First-principles data

[r2SCAN] Sc5Co4Zn [P4/mmm]: average QTAIM atomic volume of Sc = 11.1 Å³, average QTAIM atomic volume of Co = 20.8 Å³, average QTAIM atomic volume of Zn = 23.0 Å³
[r2SCAN] CaPtAl5 [P4/mmm]: average QTAIM atomic volume of Ca = 12.5 Å³, average QTAIM atomic volume of Pt = 40.4 Å³, average QTAIM atomic volume of Al = 15.1 Å³
[r2SCAN+rVV10] MgIn3Bi2 [No. 141]: average QTAIM atomic volume of Mg = 8.4 Å³, average QTAIM atomic volume of In = 27.7 Å³, average QTAIM atomic volume of Bi = 38.5 Å³
[r2SCAN+rVV10] Ba2SrGa2As4 [No. 12]: average QTAIM atomic volume of Ba = 29.1 Å³, average QTAIM atomic volume of Sr = 18.8 Å³, average QTAIM atomic volume of Ga = 17.2 Å³, average QTAIM atomic volume of As = 34.8 Å³
[r2SCAN+rVV10] C2H2N8O3Pb [No. 15]: average QTAIM atomic volume of Pb = 20.7 Å³, average QTAIM atomic volume of C = 6.9 Å³, average QTAIM atomic volume of O = 14.3 Å³, average QTAIM atomic volume of N = 10.7 Å³, average QTAIM atomic volume of H = 1.9 Å³
[r2SCAN] Sc2ZrCo9 [No. 166]: average QTAIM atomic volume of Sc = 10.5 Å³, average QTAIM atomic volume of Zr = 14.1 Å³, average QTAIM atomic volume of Co = 13.7 Å³
[r2SCAN+rVV10] Cs3Ga2S4 [No. 15]: average QTAIM atomic volume of Cs = 38.8 Å³, average QTAIM atomic volume of Ga = 15.0 Å³, average QTAIM atomic volume of S = 34.8 Å³
[r2SCAN] HfRh [No. 71]: average QTAIM atomic volume of Hf = 13.4 Å³, average QTAIM atomic volume of Rh = 21.7 Å³
[r2SCAN] Co5RuGa6 [No. 65]: average QTAIM atomic volume of Co = 12.0 Å³, average QTAIM atomic volume of Ru = 16.0 Å³, average QTAIM atomic volume of Ga = 11.3 Å³
[r2SCAN] Cu18Ga [No. 148]: average QTAIM atomic volume of Cu = 11.5 Å³, average QTAIM atomic volume of Ga = 12.4 Å³
[r2SCAN+rVV10] WOBr4 [No. 87]: average QTAIM atomic volume of W = 11.2 Å³, average QTAIM atomic volume of O = 12.9 Å³, average QTAIM atomic volume of Br = 32.9 Å³
[r2SCAN] Ca2Co12As7 [No. 174]: average QTAIM atomic volume of Ca = 11.9 Å³, average QTAIM atomic volume of Co = 11.6 Å³, average QTAIM atomic volume of As = 16.6 Å³
[r2SCAN+rVV10] PoO(OH)2 [No. 19]: average QTAIM atomic volume of Po = 16.6 Å³, average QTAIM atomic volume of O = 14.6 Å³, average QTAIM atomic volume of H = 1.4 Å³
[r2SCAN] Ti5Rh [No. 65]: average QTAIM atomic volume of Ti = 14.6 Å³, average QTAIM atomic volume of Rh = 24.6 Å³
[r2SCAN] MnCoP2 [No. 31]: average QTAIM atomic volume of Mn = 9.1 Å³, average QTAIM atomic volume of Co = 9.7 Å³, average QTAIM atomic volume of P = 13.9 Å³
[r2SCAN] TiNbSn2Sb2 [No. 99]: average QTAIM atomic volume of Ti = 12.1 Å³, average QTAIM atomic volume of Nb = 17.0 Å³, average QTAIM atomic volume of Sn = 22.9 Å³, average QTAIM atomic volume of Sb = 28.3 Å³
[r2SCAN] ZrRh2 [No. 62]: average QTAIM atomic volume of Zr = 12.2 Å³, average QTAIM atomic volume of Rh = 18.0 Å³
[r2SCAN+rVV10] Zr3I2Br4 [No. 156]: average QTAIM atomic volume of Zr = 17.3 Å³, average QTAIM atomic volume of I = 36.1 Å³, average QTAIM atomic volume of Br = 30.7 Å³
[r2SCAN] UCr5P3 [No. 11]: average QTAIM atomic volume of U = 19.5 Å³, average QTAIM atomic volume of Cr = 11.1 Å³, average QTAIM atomic volume of P = 17.8 Å³
[r2SCAN+rVV10] Cs2TlGaCl6 [Fm-3m]: average QTAIM atomic volume of Cs = 39.8 Å³, average QTAIM atomic volume of Tl = 27.8 Å³, average QTAIM atomic volume of Ga = 9.0 Å³, average QTAIM atomic volume of Cl = 31.6 Å³
[r2SCAN+rVV10] Cs3RbBr4 [Cmmm]: average QTAIM atomic volume of Cs = 40.7 Å³, average QTAIM atomic volume of Rb = 30.9 Å³, average QTAIM atomic volume of Br = 48.8 Å³
[r2SCAN] La3Pd12Ga [No. 123]: average QTAIM atomic volume of La = 18.1 Å³, average QTAIM atomic volume of Pd = 17.9 Å³, average QTAIM atomic volume of Ga = 12.4 Å³
[r2SCAN] Ti6Ni5Pd [No. 12]: average QTAIM atomic volume of Ti = 10.3 Å³, average QTAIM atomic volume of Ni = 16.5 Å³, average QTAIM atomic volume of Pd = 20.2 Å³
[r2SCAN] Sr2MgPt3Sb4 [No. 115]: average QTAIM atomic volume of Sr = 19.7 Å³, average QTAIM atomic volume of Mg = 6.7 Å³, average QTAIM atomic volume of Pt = 27.6 Å³, average QTAIM atomic volume of Sb = 28.0 Å³
[r2SCAN+rVV10] Na(H2)(SH) [Pmc21]: average QTAIM atomic volume of Na = 10.8 Å³, average QTAIM atomic volume of H = 8.9 Å³, average QTAIM atomic volume of S = 37.7 Å³
[r2SCAN+U] KCo(HCO2)3 [No. 182]: average QTAIM atomic volume of K = 22.4 Å³, average QTAIM atomic volume of Co = 9.5 Å³, average QTAIM atomic volume of H = 5.9 Å³, average QTAIM atomic volume of C = 6.3 Å³, average QTAIM atomic volume of O = 16.5 Å³
[r2SCAN+rVV10] C19H14FN3O3 [No. 2]: average QTAIM atomic volume of C = 9.9 Å³, average QTAIM atomic volume of H = 6.1 Å³, average QTAIM atomic volume of O = 14.7 Å³, average QTAIM atomic volume of N = 14.0 Å³, average QTAIM atomic volume of F = 16.3 Å³
[r2SCAN] CsLiRe2O8 [P-3m1]: average QTAIM atomic volume of Cs = 34.7 Å³, average QTAIM atomic volume of Li = 3.1 Å³, average QTAIM atomic volume of Re = 12.4 Å³, average QTAIM atomic volume of O = 18.8 Å³
[r2SCAN] ScHfPt4In2 [P-6m2]: average QTAIM atomic volume of Sc = 10.8 Å³, average QTAIM atomic volume of Hf = 13.9 Å³, average QTAIM atomic volume of Pt = 22.6 Å³, average QTAIM atomic volume of In = 16.7 Å³
[r2SCAN] NaCuSnO3 [No. 62]: average QTAIM atomic volume of Na = 8.9 Å³, average QTAIM atomic volume of Cu = 17.6 Å³, average QTAIM atomic volume of Sn = 10.4 Å³, average QTAIM atomic volume of O = 15.0 Å³
[r2SCAN+rVV10] Rb3Y2NpTe6 [No. 12]: average QTAIM atomic volume of Rb = 29.7 Å³, average QTAIM atomic volume of Y = 16.8 Å³, average QTAIM atomic volume of Np = 24.0 Å³, average QTAIM atomic volume of Te = 50.5 Å³
[r2SCAN+rVV10] CsLiOsCl6 [No. 149]: average QTAIM atomic volume of Cs = 38.6 Å³, average QTAIM atomic volume of Li = 3.5 Å³, average QTAIM atomic volume of Os = 13.8 Å³, average QTAIM atomic volume of Cl = 30.4 Å³